First-principles data

formula & case & functional & remark & result \\
\hline
polar orthorhombic (Pca21) ZrO$_{2}$ with Mg on 3.12% of the cation sites and compensating vacancies on 1.56% of the O sites & (111) film at -1% biaxial strain, one quasi-random Zr31MgO63 cell, uniform polarization reversal through the tetragonal structure & PBEsol & not checked against measurements & energy barrier for polarization reversal 30.2 meV per formula unit; E$_{reversed}$ − E$_{initial}$ (dopants fixed in place) 8.4 meV per formula unit; P$_{s}$ = ΔP/2 along the c axis 51.6 μC/cm² \\
germanium-doped Hf$_{0.5}$Zr$_{0.5}$O$_{2}$ in the polar Pca2_1 phase, Ge on 6.25% of cation sites & (111) film at +2% biaxial strain, one quasi-random Hf15Zr15Ge2O64 cell, uniform polarization reversal through the tetragonal structure & LDA & not checked against measurements; the tetragonal structure is distorted & energy barrier for polarization reversal 29.4 meV per formula unit; E$_{reversed}$ − E$_{initial}$ (dopants fixed in place) 17.0 meV per formula unit; P$_{s}$ = ΔP/2 along the c axis 42.8 μC/cm² \\
wz-GaN with a cation-site Y concentration of 16.7% & (0001) film at -3% biaxial strain, one quasi-random Ga40Y8N48 cell, uniform polarization reversal through the layered hexagonal structure & r2SCAN+rVV10 & not checked against measurements & energy barrier for polarization reversal 551.1 meV per formula unit; E$_{reversed}$ − E$_{initial}$ (dopants fixed in place) 4.7 meV per formula unit \\
polar orthorhombic (Pca21) ZrO2 with Ti on 12.5% of the cation sites & stress-free, one quasi-random Zr28Ti4O64 cell, lowest unconstrained path found for polarization reversal in 32 formula units & PBEsol & not checked against measurements & energy barrier for polarization reversal 19.1 meV per formula unit \\
polar orthorhombic (Pca21) Hf$_{0.5}$Zr$_{0.5}$O$_{2}$ with Gd on 6.25% of the cation sites and compensating vacancies on 1.56% of the O sites & (111) film at -2% biaxial strain, one quasi-random Hf15Zr15Gd2O63 cell, lowest unconstrained path found for polarization reversal in 32 formula units & LDA & not checked against measurements & energy barrier for polarization reversal 32.9 meV per formula unit \\
noncentrosymmetric orthorhombic Pca2₁ polymorph of HfO$_{2}$ & (101) film at -2% biaxial strain, uniform polarization reversal with the polar and spacer layers swapping roles & HSE06 on r2SCAN+rVV10 geometries & not checked against measurements; may be too low, as this method's own top may lie elsewhere & energy barrier for polarization reversal 20.2 meV per formula unit \\
polar orthorhombic (Pca21) Hf$_{0.5}$Zr$_{0.5}$O$_{2}$ with Sc on 6.25% of the cation sites and compensating vacancies on 1.56% of the O sites & (111) film at -2% biaxial strain, one quasi-random Hf15Zr15Sc2O63 cell, lowest unconstrained path found for polarization reversal in 32 formula units & r2SCAN & not checked against measurements & energy barrier for polarization reversal 26.1 meV per formula unit \\
charge-compensated Al/Ge co-doped polar orthorhombic ZrO$_{2}$ (Pca2_1) with Al on 6.25% and Ge on 3.12% of cation sites and vacancies on 1.56% of O sites & stress-free, one quasi-random Zr29Al2GeO63 cell, uniform polarization reversal with oxygen crossing the cation planes, through Pbcm & LDA & not checked against measurements; the polar phase is strongly distorted & energy barrier for polarization reversal 141.6 meV per formula unit; E$_{reversed}$ − E$_{initial}$ (dopants fixed in place) 18.7 meV per formula unit; P$_{s}$ = ΔP/2 along the c axis 79.2 μC/cm² \\